Calculated properties

Within r²SCAN molecular dynamics, the recoil ejection of HfCl from the surface of initially bare amorphous HfO<sub>2</sub> surface with O replaced by 2 Cl (2.5 per nm²) (single trajectory, E<sub>recoil</sub> = 19.79 eV, HfCl with its bridging ligands kicked collectively along the outward normal, 3 Hf–O + 3 Hf–Cl + 1 Cl–Hf bonds to the surface, Hf depth 3.63 Å below the top atom, cell area 1.19 nm², 0 K, leaving fragment = kicked atoms + ligands still attached − any lost) (remark: may be off, as the trajectory didn't conserve energy well; a learned potential made the glass) is found to have a retarding force on the leaving fragment at 410.27 fs of -3.59 eV/Å, a retarding force on the leaving fragment at 452.27 fs of 2.54 eV/Å and a retarding force on the leaving fragment at 506.12 fs of 0.76 eV/Å.
Zn<sub>Ti</sub> in anatase TiO<sub>2</sub> (net spin moment: 1 μB for charge -1, 0 μB for charge -2) was studied in HISS (remark: one charge is never the lowest (negative U); such values missed their lab check), where its PL band width W(0 K) for electron capture by the -1 state equals 0.65 eV.
Within optB86b-vdW on r²SCAN geometries, Hf diffusion via vacancies in cubic W (Im-3m) (occupying the W lattice site, associated with a missing W atom) (remark: the same calculation in r2SCAN missed its lab check on differences between solutes) is found to have a Q with thermal equilibrium vacancies of 4.97 eV and an activation energy for diffusion with a frozen-in vacancy concentration of 1.69 eV.
The band of the O-H stretch of OH bonded to Ga and Mo (one mode per cell) at the reacting site before the step O-H* + O-MoO2Cl* → (O)2MoO2* + HCl (earlier: MoO2Cl2 binds at O-H and loses Cl as HCl) on a-InGaZnO<sub>4</sub> terminated by OH at an areal density of 6.9 nm⁻² (A<sub>cell</sub> = 1.2 nm²) was studied in PBEsol (remark: such values missed their lab check in r2SCAN+rVV10; one small patch, and a learned potential made the glass), where its harmonic vibrational frequency equals 3706 cm⁻¹.
Ag<sub>Ti</sub> in rhombohedral ordered PbZr<sub>0.5</sub>Ti<sub>0.5</sub>O<sub>3</sub> (R3m) was studied in r²SCAN with HSE06 band edges (remark: a charge may not be stable; such peaks were too low in GaN), where its PL peak position for radiative electron capture by the -2 charge state equals 1.14 eV.
Within r²SCAN, Sb<sub>Cd</sub> in zinc-blende CdTe (F-43m) (net spin moment: 0 μB for charge +1, 1 μB for charge 0) (remark: one vibration describes it poorly; such barriers missed their lab check, and real ones can be far lower) is found to have a classical barrier for electron capture at charge state +1 (configuration-coordinate diagram) of 0.16 eV.
Fe<sub>O</sub> in tetragonal IrO<sub>2</sub> (P4<sub>2</sub>/mnm) was studied in PBEsol on r²SCAN geometries (remark: not checked against measurements), where its defect formation energy of dissolved Fe, chemical potentials set by bulk Fe and O<sub>2</sub> equals 4.71 eV.
bilayer In<sub>2</sub>S<sub>3</sub> in the α-In<sub>2</sub>Se<sub>3</sub> structure, fourfold sides pointing away from the interface, on the sliding path from AbBcA BaCcB to AbBcA CbAaC stacking (under +2% biaxial strain, stacking listed bottom to top, anions in uppercase) was studied in r²SCAN+rVV10 (remark: this method missed its lab check), where its Frenkel–Kontorova soliton width for a shear wall equals 3.16 nm.
Within r²SCAN+rVV10//rev-vdW-DF2, the reaction Ru(Me-amd)2(CO)2* → Ru(Me-amd)2(CO)* + CO* on Ru(0001) precovered with 5.7 NH per nm² (1.59 nm² cell, Me-amd: N,N'-dimethylacetamidinate) (remark: the same calculation in rev-vdW-DF2 missed its lab check on clean surfaces' barriers; the clean surface was searched harder than the layer; it binds differently on the clean surface) is found to have a ΔE<sub>a</sub>,app (covered − clean), with gas-phase reference states of 1.32 eV.
the acid-hydrolytic rupture of the Si–N linkage of Si(OH)<sub>3</sub>-NHSiH<sub>3</sub> (a molecular model of silicon nitride) by H<sub>3</sub>O⁺ in aqueous media (4 additional explicit water molecules, 1 M etchant, associative mechanism) was studied in PBE0-D3(BJ)/SMD//B3LYP-D4 (remark: this method missed its lab check; in ωB97M-V/SMD it lies below a neighboring minimum, so is no barrier from that side), where its Gibbs free energy of the second transition state (H transfer) relative to the separated reactants at 25 °C equals 21.6 kJ/mol.
the reaction AlCpI2* → AlI2* + (Cp)* on Al/Rh-terminated RhAl(110) was studied in rev-vdW-DF2 (remark: this method missed its lab check; an adsorbate's ring lies on the surface, and has nearly left its metal; the barrier may be far too high, as the path may not begin at the reactant's lowest pose; only an estimate, as no saddle converged), where its barrier height from the adsorbed reactant to the transition state equals 0.33 eV.
H<sub>i</sub> in 2H-MoTe<sub>2</sub> (P6<sub>3</sub>/mmc) was studied in HSE06, where its ZPL for capture of a valence-band hole (initial charge state 0) equals 0.75 eV, its Franck–Condon relaxation energy on hole trapping by the 0 charge state equals 0.39 eV, its mean energy of the phonons coupled to hole capture by a centre of charge 0 equals 16 meV, its Huang–Rhys factor (lower bound) for hole capture in the 0 charge state equals 25.0, its classical barrier ΔE<sub>b</sub> for non-radiative hole capture in the 0 charge state equals 0.08 eV and its peak emission energy E<sub>em</sub> for hole capture at charge 0 (if radiative) equals 0.36 eV.
Within HSE06, Mo on Ga's site in GaAl3P4 (P-43m) (an ordered alloy) is found to have a ZPL for capture of a valence-band hole (initial charge state 0) of 1.32 eV, a Franck–Condon relaxation energy on hole trapping by the 0 charge state of 0.22 eV, a mean energy of the phonons coupled to hole capture by a centre of charge 0 of 42 meV, a Huang–Rhys factor (lower bound) for hole capture in the 0 charge state of 5.1, a classical barrier ΔE<sub>b</sub> for non-radiative hole capture in the 0 charge state of 1.39 eV and a peak emission energy E<sub>em</sub> for hole capture at charge 0 (if radiative) of 1.10 eV.
Ca on Ga's site next to F on O's site in beta-Ga2O3 (C2/m) (charge +1, spin 1/2, on the O site with 3 Ga at a mean 1.91 Å and the Ga site with 6 O at a mean 2.00 Å, about C1 symmetry, nucleus: O with 3 Ga at 1.84 to 1.97 Å, 2.79 Å from the atom with the most spin) was studied in HSE06, where its principal component of A(¹⁷O) with the smallest absolute value equals -2.17 MHz, its principal component of A(¹⁷O) with the second-largest magnitude equals -2.44 MHz, its ¹⁷O principal hyperfine coupling constant (largest in magnitude) equals -36.5 MHz and its core correction A<sub>1c</sub> to the ¹⁷O Fermi-contact hyperfine coupling equals 9.47 MHz.
An O atom (bonded to 1 In and 3 Zn; 3.80 Å from the defect) at interstitial H (charge -1; as a hydroxyl; nearest metals Zn at 2.5 Å, In at 2.5 Å, In at 2.7 Å, In at 2.8 Å and In at 3.0 Å) in amorphous In-Ga-Zn-O (In:Ga:Zn = 4:1:1) was studied in LAK on r²SCAN geometries (remark: such values missed their lab check; a learned potential made the glass; metals trap two of the electrons, and in HSE06 such forms are almost never as stable as charge +1; includes a lasting rearrangement of the glass), where its nuclear quadrupole coupling constant C_Q of ¹⁷O equals -2.15 MHz.
The Hf<sub>Si</sub>–B<sub>Si</sub> center in α-quartz SiO<sub>2</sub> (P3<sub>2</sub>21) (energetically preferred configuration in each charge state) was studied in r²SCAN (remark: not checked against measurements), where its Ω<sub>rel</sub> at q = 0 equals 7.1 Å³.
CH<sub>2</sub>CHCHCH<sub>2</sub> adlayer on the Ir(100) surface (lateral cell area: 1.19 nm²) was studied in optB88-vdW//rev-vdW-DF2, where its E<sub>ads</sub> per adsorbate at 0.8 nm⁻² (average, negative = bound) equals -2.94 eV, its E<sub>ads</sub> per adsorbate at 1.7 nm⁻² (average, negative = bound) equals -2.90 eV, its E<sub>ads</sub> per adsorbate at 2.5 nm⁻² (average, negative = bound) equals -2.81 eV and its E<sub>ads</sub> per adsorbate at 3.4 nm⁻² (average, negative = bound) equals -2.74 eV.
H loss from Si<sub>3</sub>H<sub>8</sub>* to give SiH<sub>3</sub>SiHSiH<sub>3</sub>* and H* on the Si-terminated (10-12) facet of NbSi<sub>2</sub> already carrying 9.1 Cl adatoms per nm² (lateral cell area: 1.53 nm²) was studied in r²SCAN+rVV10//rev-vdW-DF2 (remark: the same calculation in rev-vdW-DF2 missed its lab check on clean surfaces' barriers; the layer has a lower arrangement that the search missed; the barrier may be too high, as the path starts above the reactants' lowest state; the surface itself rearranges; the layer rearranges into a higher form than its reference, and a lower one may exist; the search may have missed a lower arrangement of the layer; may include a further rebuilding of the surface; it binds differently on the clean surface), where its ΔE<sub>a</sub>,app (covered − clean), with gas-phase reference states equals 3.13 eV.
Within DD-PBE0 on r²SCAN geometries, an excess Ir atom in non-crystalline MgSiO<sub>3</sub> (most stable site in each amorphous cell, cell-averaged) (remark: not checked against measurements; a learned potential made the glass) is found to have a (3+/2+) thermodynamic transition level above the valence band edge of 3.44 eV, a (2+/+) thermodynamic transition level above the valence band edge of 3.45 eV, a (+/0) thermodynamic transition level above the valence band edge of 4.35 eV and a (0/-) thermodynamic transition level above the valence band edge of 5.14 eV.
Within transition-state theory with Eckart tunneling on ωB97M-V//ωB97X-D3(BJ), the gas-phase reaction MoH2Cp2 + cyclo[CH2SiH2CH2SiH2] → MoH(CH2SiH2CH2SiH3)Cp2 (second reactant: a molecular model of a carbosilane ring of two Si; surface modeled: a low-k organosilicate) (remark: not checked against measurements) is found to have a base-10 logarithm of the limiting high-pressure rate constant k<sub>∞</sub> in cm³ molecule⁻¹ s⁻¹ at 100 °C of -49.4, a base-10 logarithm of the limiting high-pressure rate constant k<sub>∞</sub> in cm³ molecule⁻¹ s⁻¹ at 200 °C of -42.0, a base-10 logarithm of the limiting high-pressure rate constant k<sub>∞</sub> in cm³ molecule⁻¹ s⁻¹ at 300 °C of -37.2 and a base-10 logarithm of the limiting high-pressure rate constant k<sub>∞</sub> in cm³ molecule⁻¹ s⁻¹ at 400 °C of -33.7.
Int2 (Si(OH)<sub>2</sub>F-OSiH<sub>3</sub> + H<sub>3</sub>PO<sub>4</sub>, Si–O cleavage, SiO<sub>2</sub> cluster model, aq.) (2 further explicit waters, etchant at 1 mol/L, associative path; at this point: adduct) was studied in B3LYP-D4/C-PCM, where its Si–O distance to the leaving group equals 1.907 Å.
Within ωB97M-V on a saddle from the learned potential OrbMol-v2, the gas-phase addition CrO2Cl2 + HI → CrO(OH)Cl2I (remark: not checked against measurements; DFT didn't confirm this saddle) is found to have a singlet transition-state energy without ZPE relative to the free reactants of -3.9 kJ/mol.
Within r²SCAN molecular dynamics, one impact of a neutral 5 eV F atom on dimerized Si(100) (2×1) with a single Br chemisorbed on every dimer atom (incident at 0° to the surface normal, trajectory 0.93 Å from Br (height 2.1 Å above the top) and 0.70 Å from a top-level Si, 0 K slab) (remark: not checked against measurements; one trajectory, not a mean) is found to have a no. of slab bonds still broken at the end of 0.00.
Within HSE06, the V<sub>Ge</sub>–Sb<sub>Ge</sub> center in rutile GeO<sub>2</sub> (P4<sub>2</sub>/mnm) (energetically preferred configuration in each charge state) (remark: not checked against measurements) is found to have a (2-/3-) thermodynamic transition level above the valence band edge of 1.77 eV, a ∂(ε(-2/-3) − E<sub>VBM</sub>)/∂P of 9 meV/GPa and a d(E<sub>C</sub> − E<sub>T</sub>)/dp, -2/-3 level of 44 meV/GPa.
Ir<sub>Zr</sub> in m-ZrO<sub>2</sub> (net spin moment: 1 μB for charge -2, 0 μB for charge -3) was studied in HSE06 (remark: one charge is never the lowest (negative U)), where its (2-/3-) thermodynamic transition level above the valence band edge equals 3.92 eV and its (2-/3-) thermodynamic transition level below the conduction band edge equals 1.37 eV.
Within r²SCAN ΔSCF on r²SCAN+rVV10 geometries, a surface Mg atom (bonded to 5 O, and to Cl of the adsorbate; level with the adsorbate-free surface's top heavy atom) beside the adsorbed product of the step Si2Cl6 → SiCl3* + SiCl3* (SiCl3 = trichlorosilyl) on clean MgO(100) slab (adsorbate coverage of 0.71 per nm²) (remark: its lab check passed, but had no case like this; the product may have lower forms) is found to have a XPS chemical shift of Mg 2p3/2 from the substrate component of 0.92 eV, a Mg 2p3/2 initial-state shift vs. the substrate line of 0.80 eV and a final-state term of ΔE<sub>B</sub>(Mg 2p3/2) relative to the substrate peak of 0.12 eV.
Within LAK on r²SCAN geometries, an In atom (bonded to 5 O; to 4 O without the defect; 2.99 Å from the defect) at an O vacancy (charge 0; the missing O was bonded to 1 In and 3 Zn; nearest metals Zn at 1.7 Å, Zn at 1.8 Å, In at 2.2 Å, Zn at 2.7 Å and In at 3.0 Å) in amorphous In-Zn oxide (In:Zn = 1:2) (remark: such values missed their lab check, which had only other elements; a learned potential made the glass; it may ionize in a larger cell; includes a lasting rearrangement of the glass) is found to have a ¹¹⁵In quadrupolar coupling constant C_Q of -286 MHz.
Pd diffusion via vacancies in trigonal V<sub>2</sub>N (P-31m) (at a V lattice site with a paired V vacancy, rich limits bounded by the pure elements or by spontaneously forming vacancies, no competing compounds included) was studied in optB86b-vdW on r²SCAN geometries (remark: the same calculation in r2SCAN missed its lab check; diffusion in real samples may be far faster), where its activation energy of diffusion with equilibrium vacancies, V-rich equals 5.10 eV and its activation energy of diffusion with equilibrium vacancies, N-rich equals 3.45 eV.
Within PBEsol at r²SCAN's lattice, Al<sub>i</sub> in 2H-AlN (charge 0, Cs symmetry, atom: the defect's Al, with 3 N and 6 Al as neighbours) is found to have a largest wavenumber from the one-atom partial Hessian (rest of the 72-site supercell frozen, one k-point) of 544 cm⁻¹.
Within ωB97M-V/SMD//B3LYP-D4, Si(NH<sub>2</sub>)(OH)<sub>2</sub>-NH<sub>2</sub> + HO<sub>2</sub>⁻ (O-O intact) in aqueous solution, Si-N bond cleavage (silicon nitride cluster model) (3 additional explicit water molecules, 1 M etchant, associative mechanism) (remark: this method missed its lab check; ωB97M-V's Si-N barriers are far below those from measured etch rates) is found to have a gas-phase electronic component of the free-energy barrier at 25 °C of -96.2 kJ/mol, a continuum solvation contribution to ΔG‡ at 25 °C of 63.6 kJ/mol, a vibrational zero-point term in the activation Gibbs energy at T = 25 °C of 9.6 kJ/mol, a thermal enthalpy contribution to ΔG‡ at 25 °C of -5.1 kJ/mol and a −TΔ‡S (25 °C) of 61.0 kJ/mol.
a single nickel adatom on copper (100) subjected to 3% in-plane biaxial compression was studied in r²SCAN+rVV10, where its shortest interatomic distance to Cu at the equilibrium adsorption site (lowest in energy) equals 2.37 Å, its z<sub>ad</sub> − z<sub>top</sub>(clean) at the lowest-energy site equals 1.63 Å, its QTAIM (Bader) charge at the minimum-energy site equals 0.03 e and its magnitude of the adatom's Hirshfeld magnetic moment (spin only) at the lowest-energy site equals 0.98 μB.
the dissociation of adsorbed BF<sub>2</sub> into adsorbed BF and F on Pt(111) was studied in RPBE//rev-vdW-DF2 (remark: not checked against measurements), where its ΔE<sub>r</sub> (each adsorbed species calculated separately) equals 1.16 eV.